Simulation summary

Compound & Space group & Case & Functional & Result \\
\hline
Ti$_{4}$MnRh$_{3}$ (110) & P4/mmm, No. 123 & t$_{film}$ = 6.3 Å & r²SCAN+rVV10 & computed E$_{g}$ 0.00 eV \\
TiV$_{2}$Mo & F$\bar{4}$3m, No. 216 & silver atom occupying a molybdenum lattice site, doped with 12.5% silver & GGA-PBEsol & DOS within ~0.4 eV of E$_{F}$ 1.468 states/eV per atom \\